InGaZnO4 (amorphous), Zn atom (bonded to 4 O; 3.66 Å from the defect) at interstitial H (charge -1; as H on metal; nearest metals Zn at 1.6 Å, Ga at 1.7 Å, Zn at 3.0 Å, Zn at 3.2 Å and Ga at 3.3 Å)
functional: LAK on r²SCAN geometries
remark: such values missed their lab check; a learned potential made the glass; usually not the lowest form at this charge
electric quadrupole interaction constant C_Q(⁶⁷Zn): -28.4 MHz